{"compound": "monoclinic BaLa₅Bi₆", "space_group": "C2/m", "method": "r2SCAN+rVV10", "mean atomic volume [Å3/atom]": 37.6}
{"compound": "tetragonal CsBaPaO₄", "space_group": "I4mm", "method": "DFT-r2SCAN", "energy spacing of the two uppermost valence bands [eV]": 0.20}
{"compound": "monoclinic AgPdBr₄", "space_group": "C2/c", "method": "r2SCAN+rVV10", "b-axis hole mass m_h,b [m_e]": 1.0, "m_h* (14° from a*) [m_e]": 1.6, "hole effective mass at 14 degrees from the crystallographic c direction [m_e]": 2.7}
{"compound": "orthorhombic K₂LiLuAs₂", "space_group": "Ibam", "method": "r2SCAN+rVV10", "m_h* (∥ a) [m_e]": 0.56, "effective hole mass along the crystallographic c axis [m_e]": 0.60, "b-axis hole mass m_h,b [m_e]": 9.8}
{"compound": "orthorhombic RbCe₂AgSe₄", "space_group": "Cmcm", "method": "r2SCAN+rVV10", "average QTAIM charge of Rb [e]": 0.81, "average QTAIM charge of Ag [e]": 0.17, "average QTAIM charge of Ce [e]": 1.80, "average QTAIM charge of Se [e]": -1.15}
{"compound": "cubic Ba₃SrAs₃", "space_group": "P2₁3", "method": "r2SCAN+rVV10", "orbital-resolved DOS at E_F for Ba 5d (eV⁻¹ per Ba atom)": 0.32, "orbital-resolved DOS at E_F for Sr 4d (eV⁻¹ per Sr atom)": 0.38, "orbital-resolved DOS at E_F for As 4s (eV⁻¹ per As atom)": 0.008, "orbital-resolved DOS at E_F for As 4p (eV⁻¹ per As atom)": 1.98}
{"compound": "tetragonal W₂FePt", "space_group": "I4/mmm", "method": "DFT-r2SCAN", "closest Fe–Pt contact distance [Å]": 2.67, "shortest W–W distance [Å]": 2.67}
{"compound": "orthorhombic TaRu₂P", "space_group": "Pnma", "method": "DFT-r2SCAN", "density of states at the Fermi level [per eV per atom]": 0.30}